Computed values

According to HSE06+D3(BJ), a 2D sheet of hexagonal GaNi₃Te₂ in P6₃/mmc (4 layers thick) has a mean density of states in a window of roughly ±0.2 eV centred on EF of 0.417 states/eV per atom.
At the LDA level, the (100) surface of tetragonal InPd₂BaGe in P4/nmm (thickness t = 4.5 Å) shows a mean density of states in a window of roughly ±0.2 eV centred on EF of 0.436 states/eV per atom.
At the r²SCAN level, the (110) surface of Pt8Pd in I4/mmm (5.9 Å film) shows a mean density of states in a window of roughly ±0.2 eV centred on EF of 1.745 states/eV per atom.
At the PBEsol level, the (110) surface of tetragonal ZnPd₂Mg in P4/mmm (thickness t = 4.2 Å) (remark: doubtful) shows a mean density of states in a window of roughly ±0.2 eV centred on EF of 0.525 states/eV per atom.
At the r²SCAN level, the (100) surface of tetragonal GaCr₄ in I4/m (thickness t = 9.5 Å) (remark: doubtful) shows a mean density of states in a window of roughly ±0.2 eV centred on EF of 0.485 states/eV per atom, a spin polarization near the Fermi level of -23.42 % and a maximum atom-resolved spin moment of 3.543 μ_B.
At the r2SCAN+SOC level, tetragonal PtIr₈ in I4/mmm shows a mean density of states in a window of roughly ±0.2 eV centred on EF of 0.976 states/eV per atom.
According to optB88-vdW, the (110) surface of monoclinic PtIrLa₃ in C2/m (thickness t = 8.2 Å) has a mean density of states in a window of roughly ±0.2 eV centred on EF of 0.908 states/eV per atom.
According to r²SCAN, a slab cut parallel to the (100) plane of RhTiSi (t ≈ 12 Å, outermost Ti atoms replaced with Ta) has a mean density of states in a window of roughly ±0.2 eV centred on EF of 0.627 states/eV per atom.
According to r2SCAN+SOC, the (001) surface of tetragonal CuTiSb in I4/mmm (thickness t = 13.4 Å) has a mean density of states in a window of roughly ±0.2 eV centred on EF of 0.666 states/eV per atom.
At the vdW-DF2 level, the (100) surface of Cu8P in I4/mmm (3.8 Å film) shows a mean density of states in a window of roughly ±0.2 eV centred on EF of 0.404 states/eV per atom.
According to HSE03, the (101̄0) surface of hexagonal close-packed barium (thickness t = 15.0 Å) has a mean density of states in a window of roughly ±0.2 eV centred on EF of 1.540 states/eV per atom.
According to r2SCAN+SOC, the (001) surface of tetragonal Pd₄Cr in I4/m (thickness t = 3.9 Å) (remark: not the ground state) has a mean density of states in a window of roughly ±0.2 eV centred on EF of 1.249 states/eV per atom, a maximum atom-resolved spin moment of 3.684 μ_B and a maximum magnitude of the site-projected orbital moment of 0.047 μ_B.